Simulation summary

beta-gallia (space group C2/m, no. 12), (v_O + N_O) complex, charge +2, spin 1/2, on the O site with 4 Ga at a mean 2.01 Å and the O site with 3 Ga at a mean 1.87 Å, about C1 symmetry, nucleus: N with 3 Ga at 1.89 to 1.93 Å, part of the defect and with the most spin by HSE06 → p-orbital spin population in the atom's PAW sphere 0.574 electrons
one added water molecule (whole or as two hydroxyls) in amorphous In-Ga-Zn oxide (In:Ga:Zn = 1:1:2), at a site beside a void where it rests at charge 0 as two hydroxyls, with O bonded to Zn at 1.94 Å, Zn at 2.00 Å, In at 2.35 Å, and O bonded to Zn at 2.05 Å, In at 2.21 Å, Fermi level at the conduction band minimum, against water vapour by HSE06 (relaxed in HSE06) (remark: a learned potential made the glass; not checked against measurements, and a related check on crystals missed; without dispersion; one site in one model; includes a lasting rearrangement of the glass) → charged-state formation energy (q = 0) -1.46 eV